Mn6MgInC2 (Fm-3m, #225) was studied in LDA, where its DOS within ~0.4 eV of E_F equals 1.024 states/eV per atom, its spin polarization around the Fermi energy equals -21.27 % and its max. atomic spin moment m_s equals 1.357 μ_B.
Within PBEsol, CoNi3Si8 (Pm-3m, #221) is found to have a DOS within ~0.4 eV of E_F of 0.196 states/eV per atom.
Sulfur-site arsenic (As_S) in NbMoSSe3 (P3m1, #156) (1/4 substitution) was studied in r2SCAN+D3(BJ), where its DOS within ~0.4 eV of E_F equals 0.341 states/eV per atom.
A neutral vacancy on the lanthanum sublattice (V_La) in LaYAl6 (P-6m2, #187) (48-atom simulation cell) was studied in PBE, where its DOS within ~0.4 eV of E_F equals 0.380 states/eV per atom.